Q: What does HSE give for the (11-20) surface of Mg2SeTe (R-3m) (12.1 Å film)?
A: The surface energy is 0.55 J m-2.

Task: estimate the r²SCAN result for the (010) face of Mg₂O₇Ta₂ (P1̄) (thickness t = 5.1 Å).
Answer: surface energy 0.94 J m-2

Q: What does GGA-PBEsol give for the (010) face of BeHg₄Te₅ (Cm) (thickness t = 4.5 Å)?
A: The surface energy is 0.16 J m-2.

Task: estimate the GGA-PBEsol result for the (110) face of Sc₄SrZn₅ (P4/mmm) (thickness t = 4.8 Å).
Answer: surface energy 1.21 J m-2

Task: estimate the HSE result for the (100) face of BaO₈SrW₂ (I4̄m2) (thickness t = 3.9 Å).
Answer: surface energy 0.31 J m-2

Task: estimate the HISS result for the (100) face of Cd₄HgS₄Se (Imm2) (thickness t = 8.3 Å) (remark: doubtful: it includes the strain energy of another functional's geometry).
Answer: surface energy 0.38 J m-2

Task: estimate the GGA-PBEsol result for the (10-10) surface of hexagonal ZrO (P-62m) (12.1 Å film).
Answer: surface energy 2.38 J m-2

Task: estimate the PET-OMAD-S (machine-learned potential) result for the (010) face of BBrCl₄Sc₄ (C2/m) (thickness t = 7.1 Å).
Answer: surface energy 0.94 J m-2

Task: estimate the r²SCAN result for the (112̄0) face of MgPb₃S₅Sn (R3m) (thickness t = 8.1 Å) (remark: doubtful: the cells may differ in a second way, such as a distortion that only some of them made, so their differences needn't come from the stated change).
Answer: surface energy 0.22 J m-2

Q: What does EAM (force field) give for the (010) face of Pt₅W (Cmmm) (thickness t = 11.7 Å)?
A: The surface energy is 1.93 J m-2.

Q: What does LDA give for the (100) face of C₂Hf₂Ti (C2/m) (thickness t = 9.5 Å) (remark: doubtful: it includes the strain energy of another functional's geometry)?
A: The surface energy is 2.89 J m-2.

Q: What does PET-MAD-S 1.6 (machine-learned potential) give for the (001) face of AsTi₂ (Pnma) (thickness t = 8.1 Å)?
A: The surface energy is 1.95 J m-2.

Task: estimate the GGA-PBEsol result for the (100) face of Cl₄Cs₂F₂Mn (I4/mmm) (thickness t = 3.4 Å).
Answer: surface energy 0.14 J m-2

Task: estimate the HSE result for the (100) surface of Cs2PbCl2Br2 (I4/mmm) (14.0 Å film).
Answer: surface energy 0.11 J m-2

Task: estimate the r²SCAN result for the (110) face of In₃Zr₅ (Fmmm) (thickness t = 12.7 Å).
Answer: surface energy 1.42 J m-2

Q: What does r2SCAN+D3(BJ)-ATM give for the (010) surface of Ti3VC2N2 (Cm) (7.4 Å film) (remark: doubtful: it includes the strain energy of another functional's geometry)?
A: The surface energy is 3.47 J m-2.

Q: What does r2SCAN+rVV10 give for the (110) face of CrMoV₂ (Fm3̄m) (thickness t = 10.5 Å)?
A: The surface energy is 3.28 J m-2.

Q: What does GGA-PBEsol give for the (001) surface of Hf6Fe5Ni (Immm) (13.2 Å film)?
A: The surface energy is 2.38 J m-2.

Task: estimate the GGA-PBEsol result for the (110) face of CrGeO₄ (I4₁md) (thickness t = 8.8 Å).
Answer: surface energy 1.15 J m-2

Task: estimate the GGA-PBEsol result for the (11-20) surface of Ni2AgCuAl6 (P3m1) (6.2 Å film).
Answer: surface energy 1.43 J m-2

Q: What does r²SCAN give for the (100) face of BiCeOS₂ (P4/nmm) (thickness t = 8.1 Å) (remark: doubtful: it includes the strain energy of another functional's geometry)?
A: The surface energy is 0.55 J m-2.

Task: estimate the r²SCAN result for the (101̄0) face of Mg₂Pd₃Sn (P3̄m1) (thickness t = 11.7 Å).
Answer: surface energy 1.18 J m-2

Task: estimate the AM05 result for the (10-10) surface of Ba2LaAg6 (P6/mmm) (21.6 Å film) (remark: doubtful: it includes the strain energy of another functional's geometry).
Answer: surface energy 0.80 J m-2

Q: What does HSE give for the (111) surface of L12 YPd3 (Pm-3m) (7.0 Å film) (remark: doubtful: it includes the strain energy of another functional's geometry)?
A: The surface energy is 1.42 J m-2.